Simulation summary

Compound & Space group & System & Functional & Remark & Net spin moment of the cell [μB] & Largest spin moment on one atom [μB] \\
\hline
CrPd5Te & P4/mmm & P substituting for Te, 1 in 4 & HSE06 & not the ground state & 15.15 & 3.615 \\
Sn$_{4}$ZrS$_{10}$ & - & S-site Cl (ClS) (site 2 of 5) in a sheet, 1 out of 20 & optB88-vdW & doubtful & 0.332 & 0.049 \\